First-principles data

Q: What does r²SCAN on r²SCAN+rVV10 geometries give for reacted CH2 (turned into CH3 (with H from the slab, on O)) on amorphous Al2O3 with 7.2 OH per nm² (coverage 0.90 per nm²) (remark: one small patch, and a learned potential made the glass; the surface is metastable, as it has a lower form; other products may be lower)?
A: The ΔE_vac (adsorbate-covered minus adsorbate-free surface) is -0.01 eV.

Q: What does r²SCAN on r²SCAN+rVV10 geometries give for intact adsorbed NEt3 on SiO₂ (amorphous, 4.1 surface OH per nm²) (coverage 0.69 per nm²) (remark: one small patch, and a learned potential made the glass; the surface is metastable, as it has a lower form; at best metastable, as a reacted form is lower)?
A: The ΔE_vac (adsorbate-covered minus adsorbate-free surface) is -0.46 eV.

Q: What does r²SCAN on r²SCAN+rVV10 geometries give for the adsorbed product of the step O-H* + WF6 → O-WF5* + HF on amorphous InGaZnO4 with 6.9 OH per nm² (coverage 0.86 per nm²) (remark: one small patch, and a learned potential made the glass; the surface is metastable, as it has a lower form; the product may have lower forms)?
A: The ΔE_vac (adsorbate-covered minus adsorbate-free surface) is 0.70 eV.

Task: estimate the r²SCAN on r²SCAN+rVV10 geometries result for reacted AlMeCl2 (split into AlCl2 (on Si) and CH3 (on Si)) on bare Si(100), with buckled dimers (p(2×2)) (coverage 0.85 per nm²) (remark: other products may be lower).
Answer: ΔE_vac (adsorbate-covered minus adsorbate-free surface) -0.14 eV

Q: What does r²SCAN on r²SCAN+rVV10 geometries give for intact adsorbed octafluorocyclobutane on surface-hydroxylated m-HfO₂(1̄11) (2.3 OH_t and 2.3 OH_br per nm²) (coverage 0.76 per nm²)?
A: The ΔE_vac (adsorbate-covered minus adsorbate-free surface) is -0.26 eV.

Task: estimate the r²SCAN on r²SCAN+rVV10 geometries result for the adsorbed product of the step N-H* + HfCl4 → N-HfCl3* + HCl on AlN(101̄0) fully covered with Al-NH₂ and N-H groups (one NH₂ per top Al, one H per top N) (coverage 1.08 per nm²) (remark: the product may have lower forms).
Answer: ΔE_vac (adsorbate-covered minus adsorbate-free surface) 1.74 eV

Task: estimate the r²SCAN on r²SCAN+rVV10 geometries result for the adsorbed product of the step HfCl4 → HfCl3* + Cl* on bare GaN(10-10) (coverage 1.01 per nm²) (remark: the product may have lower forms).
Answer: ΔE_vac (adsorbate-covered minus adsorbate-free surface) 0.62 eV

Q: What does r²SCAN on r²SCAN+rVV10 geometries give for reacted AsH3 (split into AsH2 (on Ge) and H (on Ge)) on bare Ge(100), with buckled dimers (p(2×2)) (coverage 0.78 per nm²) (remark: other products may be lower)?
A: The ΔE_vac (adsorbate-covered minus adsorbate-free surface) is 0.05 eV.

Q: What does r²SCAN on r²SCAN+rVV10 geometries give for the adsorbed product of the step O-H* + SiMe3(NMe2) → O-SiMe3* + HNMe2 on hydroxylated (0001) surface of wurtzite ZnO with 5.6 bridging OH groups per nm² (coverage 0.92 per nm²) (remark: the slab has an unscreened polarization field; the product may have lower forms)?
A: The ΔE_vac (adsorbate-covered minus adsorbate-free surface) is 0.37 eV.

Task: estimate the r²SCAN on r²SCAN+rVV10 geometries result for the adsorbed product of the step N-H* + ZrCl4 → N-ZrCl3* + HCl on β-Si₃N₄(0001) slab terminated by 6.0 NH₂ and 6.0 NH per square nanometer of surface (coverage 0.67 per nm²) (remark: the product may have lower forms).
Answer: ΔE_vac (adsorbate-covered minus adsorbate-free surface) 1.68 eV